Computed values

Formula, Space group, Case, Functional, Remark, Surface energy [J/m²]
CaCd4Te5(10-11) slab, P3m1, -, PBEsol, perhaps lowered by a distortion, 0.3
La2PdCu3, Fmmm, (110) surface, r²SCAN, -, 1.0
Zr3TlO, Cmcm, (021) surface, r²SCAN, -, 1.5
Hf3SnN2(20-21) slab, P63/mmc, -, r²SCAN, -, 1.6
CePt2In6Sn(118) slab, I4/mmm, -, RPBE, -, 0.7
Ta2V3Mn, R-3m, "(01-15) surface, no spin", r²SCAN, -, 3.4
Sr2Te(10-14) slab, R-3m, -, r2SCAN+rVV10, -, 0.4
CaAl5, P6/mmm, (11-20) surface, r2SCAN+rVV10, -, 1.1
NaCa7(O2)8(01-1) slab, P1, -, r²SCAN, -, 0.6
C6Te2F12(30-2) slab, P21/c, -, r2SCAN+rVV10, -, 0.1
MnPt3B(100) slab, Pm-3m, -, r²SCAN, -, 0.7
Rh16W7MoO48(100) slab, Fmmm, -, r²SCAN, -, 1.3